## monoclinic ZrO2 in P21/c, Cl on O's site next to Sc on Zr's site, charge +1, spin 1/2, on the O site with 3 Zr at a mean 2.09 Å, about C1 symmetry, nucleus: Zr with 6 O at 2.03 to 2.28 Å and 1 Cl at 2.54 Å, 4.92 Å from the atom with the most spin
PBEsol on HSE06 geometries results
remark: this charge is never the stable one
⁹¹Zr quadrupole coupling constant C_Q: -37.1 MHz
integrated spin magnetization in the atom's Voronoi volume: 0.016 electrons

## ordered Hf0.5Zr0.5O2 in Pc, Y substitutional on Hf neighboring a W substitutional on Hf, polar orthorhombic phase, Hf and Zr in alternate (001) planes, charge -1, spin 1, about C1 symmetry, nucleus: Zr with 7 O at 2.05 to 2.24 Å, 3.43 Å from the atom with the most spin
hybrid DFT (HSE06) results
remark: not checked against measurements
⁹¹Zr quadrupole coupling constant C_Q: -18.3 MHz
η: 0.88